aqueous cleavage of the Sn-O bond of Sn(OH)3-OZn(OH)(H2O)2 (a cluster model of an oxide of In, Ga, Zn or Sn, such as IGZO or ITO) by acid hydrolysis with H3O⁺, explicit solvation by 3 extra waters, 1 molar etchant, hydrolytic mechanism; LC-ωPBE-D3(BJ)/SMD//B3LYP-D4 (remark: this method missed its lab check; includes the metal's uptake of water; the metal may hold too few waters; forms with a further bridge, which can be much lower, were left out); ΔGRC relative to isolated reactants (T = 25 °C): -128.6 kJ mol⁻¹; relative free energy of the transition state with respect to the separated reactants, Sn-O scission and H transfer at 25 °C: -79.2 kJ mol⁻¹; G_rel of the product complex (25 °C, reference: infinitely separated reactants): -104.8 kJ mol⁻¹
Si-O bond breaking by acid hydrolysis (H3O⁺, aqueous) in the Si(CH3)(OH)2-OSiH3 cluster model of a low-dielectric-constant organosilicate, 1 explicit waters beyond the reactants, c(etchant) = 1 mol/L, associative; ωB97M-V/C-PCM//B3LYP-D4 (remark: this method missed its lab check; with so few waters the separated reactants lie too high, so the etchant seems too reactive); ΔGRC relative to isolated reactants (T = 25 °C): 18.1 kJ mol⁻¹; G(TS1) − G(separated reactants) for Si–O bond formation with H transfer at 25 °C: 62.4 kJ mol⁻¹; ΔG of the adduct intermediate with respect to the separate reactants at 25 °C: 63.7 kJ mol⁻¹; free-energy change from the separated reactants to the second transition state (Si–O bond scission accompanied by hydrogen transfer) at 25 °C: 66.9 kJ mol⁻¹; G_rel of the product complex (25 °C, reference: infinitely separated reactants): 38.9 kJ mol⁻¹
Si-C bond cleavage of the SiF3-CH2Cl cluster by molecular HF in aqueous solution (pristine or plasma-exposed low-k film model), 3 extra explicit H2O, [etchant] = 1 M, associative pathway; ωB97M-V/SMD//B3LYP-D4 (remark: this method missed its lab check); ΔGRC relative to isolated reactants (T = 25 °C): 27.7 kJ mol⁻¹; Gibbs energy of the first transition state relative to the separated reactants (Si-F forms, Si-O forms and H transfer, 25 °C): 54.8 kJ/mol; ΔG of the adduct intermediate with respect to the separate reactants at 25 °C: 22.6 kJ mol⁻¹; G_rel(TS2) at 25 °C (Si–C bond rupture and H transfer, separated reactants = 0): 124.6 kJ mol⁻¹; G_rel of the product complex (25 °C, reference: infinitely separated reactants): -90.8 kJ mol⁻¹
Si-Si scission by F⁻(aq) (Si model cluster: Si(OH)3-SiH2SiH3), 3 extra explicit H2O, [etchant] = 1 M, associative pathway; PBE0-D3(BJ)/SMD//B3LYP-D4 (remark: this method missed its lab check); ΔGRC relative to isolated reactants (T = 25 °C): 7.2 kJ mol⁻¹; ΔG of TS1 for Si-F bond formation at 25 °C with respect to the separate reactants: 43.9 kJ mol⁻¹; relative free energy ΔG of the adduct IM1 at 25 °C (separated reactants taken as zero): 26.1 kJ mol⁻¹; ΔG(TS2, Si–Si cleavage) vs. separated reactants at 25 °C: 40.3 kJ mol⁻¹; free energy of intermediate 2, with the bond cleaved and a new group on the centre, relative to the isolated reactants at 25 °C: 12.4 kJ mol⁻¹; Gibbs free energy change at 25 °C from the isolated reactants to the third transition state (transfer of hydrogen): 19.4 kJ mol⁻¹